DFT results

crystal & case & functional & remark & transition-state energy (relative to the separated reactants) [eV] & activation barrier (from the adsorbed state) [eV] \\
\hline
clean amorphous HfO₂ & reaction [C6H6N]* + Ru(tmm)(CO)3 → [C6H6N]Ru(tmm)(CO)2* + CO (Ru(tmm)(CO)3 = tricarbonyl(trimethylenemethane)ruthenium) at a full inhibitor layer of aniline (bound by aniline → C6H6N* + H*; 1.7 per nm²), 1.19 nm² surface unit cell & rev-vdW-DF2//r2SCAN+rVV10 & not checked against measurements; an unconfirmed saddle; one patch of a glass that a learned potential made & 1.62 & 2.26 \\